formula  case  theory  remark  C_Q(¹¹⁵In) [MHz]  EFG asymmetry parameter η
amorphous InGaZnO4 (cooled at 3 K/ps)  In atom (bonded to 5 O; to 6 O without the defect; 3.60 Å from the defect) at interstitial H (charge -1; as a hydroxyl; nearest metals Ga at 2.4 Å, Ga at 2.5 Å, Zn at 2.5 Å, Ga at 2.8 Å and In at 2.8 Å)  DFT-r2SCAN  such values missed their lab check, which had only other elements; a learned potential made the glass; the structure isn't a minimum in HSE06; metals trap two of the electrons, and in HSE06 such forms are almost never as stable as charge +1; includes a lasting rearrangement of the glass; the sign means little, as η is near 1  -136  0.97